r²SCAN predicts that K₂Ca₄USi₄O₁₆ (P-1) (remark: without LO-TO splitting) has a highest phonon wavenumber at q = 0 (without LO–TO splitting) of 1059 1/cm.